formula	space group	case	functional	remark	ionization potential [eV]
Cs2K2HgSb2(11-20) slab	R-3m	15.2 Å film	r²SCAN	-	2.87
Cs2PbF2Cl2	I4/mmm	(100) surface, 4.9 Å film	N12-SX	-	6.21
Ta2SnO6(0 1 0) slab	C2/m	7.7 Å film	PBEsol	-	5.65
Ag2CdSiS3Te	Cm	(010) surface, 11.8 Å film	TM	-	5.74
PtS2Cl2	C2/m	sheet, 4 layers	LDA	-	6.88
ordered In0.6Ga0.4P0.4Sb0.6(11-20) slab	R3m	8.6 Å film	r2SCAN+D4	-	4.98
CoPt2O6(11-20) slab	P-31m	10.2 Å film	HISS	-	6.64
Cs2ThI6	-	(111)-oriented film, about 14 Å thick (on the ordered crystal's own axes), with Br for the outermost I	PBEsol	-	5.75
ordered Cd0.75Zn0.25S0.25Te0.75(11-20) slab	R3m	6.6 Å film	optPBE-vdW	-	5.55
TiCl2	R3m	atomically thin sheet, 3 layers	TASK	-	4.22
LiYI4	P2/m	atomically thin sheet, 1 layer	mTASK	-	6.84
HgGeSe(1 1 0) slab	Pmn2_1	16.6 Å film	HSE12	-	4.72
MgPbF6(11-20) slab	R-3	13.3 Å film	vdW-DF3-opt2	-	9.43
TiS2	P6_3mc	atomically thin sheet, 3 layers	rVV10	doubtful	5.97
Cd4ZnSe2Te3	Imm2	(010) surface, 8.8 Å film	HSE06	-	5.83
MgZn2WN4(1 0 0) slab	I-42m	4.7 Å film	N12	-	5.14
Ag2MnCr2S6(0 1 0) slab	C2/m	15.4 Å film	HISS	-	6.02
ordered Ga0.2Al0.8P0.4As0.6(11-20) slab	R3m	7.9 Å film	r2SCAN+SOC	-	5.67
ordered PbS0.25Se0.5Te0.25(11-20) slab	R3m	8.7 Å film	HSE06	-	5.02
Ca2SnO4	Pbam	(100) surface, 11.5 Å film	SG4	-	5.39
BaTiO3	C2/m	(001) surface, 12.1 Å film	r²SCAN	-	6.32
Cs3Au2Br(1 1 0) slab	P4/mmm	11.9 Å film	PBEsol	-	3.83
Pb3SSe2(1 0 0) slab	P2_1/m	14.8 Å film	HSEsol	-	5.13
Ga5NPAs3(0 1 0) slab	Imm2	7.6 Å film	WC	-	4.72